{"compound": "Rb4HI2Cl", "space_group": "Cmmm", "method": "AM05", "remark": "doubtful: it includes the strain energy of another functional's geometry", "ΔE_mix vs. Cmmm Rb4HCl3 and Cmmm Rb4HI3 [meV atom⁻¹]": 30.97}